First-principles data

r2SCAN+rVV10 gives one Kr atom in Si₂₈B₂₄N₅₄C₈H₁₀ model of amorphous SiBCN with 8 at.% hydrogen (at one cell's bottleneck, in a ring of 8 Si, 3 B and 11 N atoms, centred 1.94 Å from the nearest atom of the undisturbed glass, closest contact Kr to H 2.37 Å) (remark: not checked against measurements; the glass is a bond-switching model; counted from a lower form of the glass) a barrier to diffusion (highest point of the easiest path through the glass, relative to the lowest site) of 2.49 eV.